Simulation summary

Q: What does DFT-PBE give for the point defect O_i^× in O4OsPt [Cmmm] (calculated in a cell of 24 atoms)?
A: The density of states within about 0.4 eV of the Fermi energy is 0.504 states/eV per atom.

Task: estimate the DFT (LDA) result for ordered Ta0.5Nb0.5C [P-6m2] (remark: doubtful).
Answer: density of states within about 0.4 eV of the Fermi energy 0.395 states/eV per atom

Q: What does LAK give for the point defect V_La^× in FeLaSi [P4/nmm] (calculated in a cell of 24 atoms)?
A: The density of states within about 0.4 eV of the Fermi energy is 0.717 states/eV per atom.

Task: estimate the DFT-PBEsol result for the point defect Cl_O (next to 2 W) in O6ReW [P4/mmm] (doped with 16.7% chlorine).
Answer: density of states within about 0.4 eV of the Fermi energy 0.407 states/eV per atom

Task: estimate the DFT-PBE result for AsPSiZn [R3m].
Answer: density of states within about 0.4 eV of the Fermi energy 0.257 states/eV per atom

Q: What does r²SCAN+D3(BJ) give for the point defect V_Ti^× in 1T-S2Ti (calculated in a cell of 27 atoms) (remark: doubtful: the average over energy may be far from the value at the Fermi level itself, and can even change the other way)?
A: The density of states within about 0.4 eV of the Fermi energy is 0.067 states/eV per atom.

Q: What does DFT-r2SCAN give for a neutral Ti-on-Nb antisite in TiTaNbC3 [I4mm] (30-atom cell)?
A: The density of states within about 0.4 eV of the Fermi energy is 0.305 states/eV per atom.

Q: What does DFT-PBEsol give for a neutral Te-on-Pt antisite in PtNiTe2 [P-3m1] (36-atom cell)?
A: The density of states within about 0.4 eV of the Fermi energy is 0.638 states/eV per atom.

Task: estimate the DFT-PBE result for a neutral Ti-on-Ir antisite in TiIrO4 [Cmmm] (24-atom cell).
Answer: density of states within about 0.4 eV of the Fermi energy 0.335 states/eV per atom

Task: estimate the DFT-PBEsol result for a neutral Cd-on-Sb antisite (next to 3 Cd and 1 Sn) in CdSnSb2 [R3m] (28-atom cell).
Answer: density of states within about 0.4 eV of the Fermi energy 0.230 states/eV per atom

Task: estimate the DFT-PBEsol result for the point defect Co_i^× in fcc Co (calculated in a cell of 27 atoms).
Answer: density of states within about 0.4 eV of the Fermi energy 1.098 states/eV per atom, spin polarization P close to the Fermi level -42.71 %, total spin magnetic moment of the cell 43.3 μB and maximum site-projected spin moment 1.643 μB

Task: estimate the DFT-PBE result for NbSiC2 [P3m1].
Answer: density of states within about 0.4 eV of the Fermi energy 0.270 states/eV per atom

Q: What does DFT-PBE give for a nanosheet of Hf6SSe14Ta2Te?
A: The density of states within about 0.4 eV of the Fermi energy is 0.304 states/eV per atom.

Q: What does RPBE give for the point defect Na_Hf in HfN3Zr2 [P-3m1] (doped with 25% sodium)?
A: The density of states within about 0.4 eV of the Fermi energy is 0.276 states/eV per atom.

Task: estimate the DFT-PBEsol result for C7Ta6Zr [R-3m].
Answer: density of states within about 0.4 eV of the Fermi energy 0.295 states/eV per atom

Task: estimate the DFT-PBEsol result for the point defect V_Ti^× (site 3 of 3) in ordered TiSi0.875Ge0.125 [C2/m] (calculated in a cell of 32 atoms).
Answer: density of states within about 0.4 eV of the Fermi energy 0.634 states/eV per atom

Task: estimate the DFT-PBE result for the point defect V_Ti^× (site 4 of 4) in CN5Ti6 [Cmmm] (calculated in a cell of 24 atoms).
Answer: density of states within about 0.4 eV of the Fermi energy 0.304 states/eV per atom

Q: What does DFT-r2SCAN give for the point defect Pb_Pt in Fe6PdPt [P4/mmm] (1 out of 4)?
A: The density of states within about 0.4 eV of the Fermi energy is 0.877 states/eV per atom, the spin polarization P close to the Fermi level is -70.86 % and the maximum site-projected spin moment is 3.023 μB.

Q: What does DFT-r2SCAN give for the point defect V_C^× (site 2 of 4) in C4NbSi3 [P3m1] (calculated in a cell of 32 atoms)?
A: The density of states within about 0.4 eV of the Fermi energy is 0.302 states/eV per atom.

Q: What does GFN1-xTB (tight binding) give for the point defect P_Si (site 2 of 4) in CSi7 [P-4m2] (1 out of 28)?
A: The density of states within about 0.4 eV of the Fermi energy is 0.131 states/eV per atom.

Task: estimate the rev-vdW-DF2 result for In substituting for Pt (site 3 of 3) in Pt3Se4Te2 [P3m1] (1 in 12).
Answer: density of states within about 0.4 eV of the Fermi energy 0.298 states/eV per atom

Q: What does r²SCAN+rVV10 give for N2TaTi [P4/mmm]?
A: The density of states within about 0.4 eV of the Fermi energy is 0.420 states/eV per atom.

Task: estimate the DFT-PBEsol result for the point defect V_Ir^× in fcc Ir (calculated in a cell of 27 atoms).
Answer: density of states within about 0.4 eV of the Fermi energy 0.989 states/eV per atom

Q: What does rev-vdW-DF2 give for PdSe2 [Pbca]?
A: The density of states within about 0.4 eV of the Fermi energy is 0.570 states/eV per atom.

Task: estimate the TPSS result for the point defect Br_Se in NbS2Se2W [P-6m2] (doped with 25% bromine).
Answer: density of states within about 0.4 eV of the Fermi energy 0.232 states/eV per atom

Q: What does DFT-PBE give for B2 AlCo?
A: The density of states within about 0.4 eV of the Fermi energy is 0.421 states/eV per atom.

Q: What does AM05 give for a neutral N interstitial in La2Pt3AuSi4 [C2] (30-atom cell)?
A: The density of states within about 0.4 eV of the Fermi energy is 0.390 states/eV per atom.

Q: What does WC give for ordered Ta0.25Nb0.75 [Fm-3m]?
A: The density of states within about 0.4 eV of the Fermi energy is 1.394 states/eV per atom.

Q: What does DFT-PBE give for CuW [P4/nmm]?
A: The density of states within about 0.4 eV of the Fermi energy is 0.656 states/eV per atom.

Q: What does DFT-PBEsol give for NW [P63mc]?
A: The density of states within about 0.4 eV of the Fermi energy is 0.648 states/eV per atom.

Q: What does DFT-PBE give for the point defect V_Pb^× (next to 4 Ge) in Ge2PbSi [P3m1] (calculated in a cell of 32 atoms)?
A: The density of states within about 0.4 eV of the Fermi energy is 0.303 states/eV per atom.

Task: estimate the DFT (LDA) result for C substituting for As (next to 1 Sn and 3 Zn) in ZnSnAs2 [R3m] (1 in 14).
Answer: density of states within about 0.4 eV of the Fermi energy 0.162 states/eV per atom